According to r2SCAN, Ta4NbMoC3 [P3m1] has a formation energy of -0.61 eV per atom.
According to PBEsol+DMFT, WTiSi2 [Imm2] has a largest lasting moment of a d shell in the paramagnet of 0.071 μB, a largest instantaneous moment of a d shell of 1.613 μB and a mass enhancement of the quasiparticles of 1.080.